Q: What does r2SCAN+rVV10 give for a Cl atom (bonded to 2 Al) of intact adsorbed [AlMe2Cl]2 on low-cristobalite SiO₂ (101) facet terminated by single silanols at 4.9/nm² (coverage 0.61 per nm²) (remark: partly dissociated, with a bond stretched by over 18%)?
A: The bonded Cl–Al distance is 2.32 angstrom and the z coordinate relative to the highest non-hydrogen atom of the slab without adsorbate is 3.2 angstrom.

Task: estimate the PBEsol + Landauer transport result for Ti at the Σ9 (114)[1-10] symmetric tilt grain boundary in fcc Ir (substituting for Ir, 0.8 solute atoms per nm²) (remark: the same calculation in r2SCAN missed its lab check on pure metals' clean boundaries; a lower structure may exist; may not be converged).
Answer: increase in resistance-area product over the clean boundary 0.032 fΩ m², areal resistance 0.575 fΩ m², mean electron reflection probability 54.2 % and Landauer conductance per unit area 0.9430 ×10¹⁵ S/m²

Q: What does r2SCAN+rVV10 give for the band of the twist of SiH2 bonded to N and O (mixed with the C-C stretch of CH3 bonded to C; one mode per cell) at the reacting site before the step O-H* + O-SiH2(NHtBu)* → (O)2SiH2* + tBuNH2 (earlier: SiH2(NHtBu)2 binds at O-H and loses NHtBu as tBuNH2) on amorphous InGaZnO4 with 6.9 OH per nm² (1.2 nm² cell) (remark: one small patch, and a learned potential made the glass)?
A: The band composition (share of the assigned motion) is 46 %.

Q: What does PBEsol on HSE06 geometries give for Sc on Mg's site next to a vacancy of Mg in MgO [Fm-3m] (charge +1, spin 1, about C2v symmetry, nucleus: Mg with 6 O at 2.06 to 2.12 Å, 2.12 Å from the atom with the most spin) (remark: HSE06, which gave the structure, may spread the hole too far; the isotropic part lacks core polarization)?
A: The isotropic hyperfine constant a(²⁵Mg) is 1.75 MHz and the anisotropic ²⁵Mg hyperfine coupling constant b (A∥ = a + 2b) is 0.08 MHz.

Task: estimate the RPBE at r2SCAN's lattice result for the (Mn(Ga)–Nᵢ) defect complex in GaN (charge -1, Cs symmetry, local vibrational mode: the highest of 3, mainly a stretch of N-N).
Answer: harmonic vibrational frequency 1082 1/cm

Q: What does DFT-r2SCAN give for a Zn atom (bonded to 4 O; 3.61 Å from the defect) at an O vacancy (charge +2; the missing O was bonded to 1 Ga and 2 Zn; nearest metals Zn at 2.2 Å, Zn at 2.3 Å, Ga at 2.7 Å, Ga at 3.1 Å and Zn at 3.3 Å) in amorphous oxide of Ga and Zn in the atomic ratio 1:5 (remark: such values missed their lab check; a learned potential made the glass; includes a lasting rearrangement of the glass)?
A: The ⁶⁷Zn NQCC (C_Q) is 26.4 MHz and the electric-field-gradient (EFG) asymmetry η is 0.50.

Task: estimate the r2SCAN on HSE06 geometries result for Hg on Sn's site in rutile SnO2 [P42/mnm] (charge 0, spin 1, about D2h symmetry, nucleus: O with 2 Sn at 2.04 to 2.05 Å and 1 Hg at 2.17 Å, 2.17 Å from the atom with the most spin, mean of 4 alike) (remark: in a test radical the isotropic part was over 25% off the all-electron value).
Answer: ¹⁷O isotropic hyperfine coupling constant -33.8 MHz and anisotropic part b of the ¹⁷O hyperfine interaction (A∥ = a_iso + 2b) -19.6 MHz

Q: What does binary-encounter-Bethe (BEB) theory on Hartree-Fock orbitals with an ωB97M-V threshold give for gaseous PbI4 (name: lead tetraiodide) (remark: this method missed its lab check; too low, as an outer core shell is left out)?
A: The maximum total EI cross section is 25.7 Å².

Q: What does LAK on r2SCAN geometries give for silicon (space group Fd-3m) with a substitutional zinc concentration of 1.5×10²¹ atoms/cm³ (3.12 at.%) (periodic array of neutral dopants, at the undoped r2SCAN lattice, no spin-orbit coupling) (remark: not checked against measurements)?
A: The doping-induced shift of the lowest VBM-derived level is -0.671 eV, the spectral weight of the lowest VBM-derived level is 23 %, the E_v(doped) − E_v(undoped) for the second-lowest sublevel of the split edge is 0.488 eV and the share of the valence-band-edge spectral weight in the second-lowest split level is 75 %.

Task: estimate the transition-state theory with Eckart tunneling on PW6B95-D3(BJ)//ωB97X-D3(BJ) result for the gas-phase ligand exchange RuOF₄ + CH₃CH(CH₃)OH → RuO(CH₃CH(CH₃)O)F₃ + HF (remark: the same calculation in ωB97M-V missed its lab check on rates; overstated, as the saddle lies below the reactants).
Answer: log10 of the bimolecular rate constant in cm³/(molecule·s) at 100 °C (high-pressure limit) -13.9, log10 of the bimolecular rate constant in cm³/(molecule·s) at 200 °C (high-pressure limit) -14.2, log10 of the bimolecular rate constant in cm³/(molecule·s) at 300 °C (high-pressure limit) -14.4 and log10 of the bimolecular rate constant in cm³/(molecule·s) at 400 °C (high-pressure limit) -14.5

Q: What does r2SCAN on HSE06 geometries give for C on Al's site next to Zr on Al's site in α-Al2O3 [R-3c] (charge -1, spin 1/2, about C1 symmetry, nucleus: Zr with 7 O at 1.91 to 2.82 Å and 1 C at 2.24 Å, part of the defect, 2.24 Å from the atom with the most spin) (remark: this charge is never the stable one; the isotropic part lacks core polarization; in a test radical the isotropic part was over 25% off the all-electron value)?
A: The b(⁹¹Zr) (axial hf coupling, A∥ = a + 2b) is -7.56 MHz.

Task: estimate the HSE06 on r2SCAN geometries result for an H atom (of a hydroxyl; nearest O at 0.972 and 2.20 Å; its O has Ga at 1.87 Å (which has 4 O), Ga at 2.19 Å (5 O)) at interstitial H (charge +1; as a hydroxyl; nearest metals Ga at 2.3 Å, Ga at 2.8 Å, Ga at 2.9 Å, Zn at 2.9 Å and Ga at 3.1 Å) in amorphous oxide of Ga and Zn in the atomic ratio 5:1 (remark: such values missed their lab check, which had only other elements; a learned potential made the glass).
Answer: NQCC C_Q for ²H 0.281 MHz and electric-field-gradient (EFG) asymmetry η 0.06